- the coincidence interface of B20 CoSi(001) with N-terminated TiN(111), matched at 6:15 surface cells, rotated by 0°, TiN strained by 1.5% and -2.4%: r2SCAN (remark: an idealized interface; the interface was relaxed in a higher electronic state) nearest-neighbor Co-N distance across the interface 1.83 Å, nearest-neighbor Co-Ti distance across the interface 2.67 Å, nearest-neighbor Si-N distance across the interface 1.73 Å, nearest-neighbor Si-Ti distance across the interface 2.82 Å